Q: What does PBEsol give for the scandium yttrium oxide ScYO₃ (space group R3̄, #148)?
A: The incompressibility is 164 GPa.

Task: estimate the PBEsol result for the hafnium gallium phosphide Hf₄GaP (space group I422, #97).
Answer: C33 275.2 GPa, C44 115.9 GPa, direction-averaged Drude plasma frequency 3.404 eV, in-plane Drude plasma frequency 2.808 eV, ħω_p,c 4.359 eV and product of resistivity and electron mean free path, averaged over directions 18.87 10⁻¹⁶ Ω m²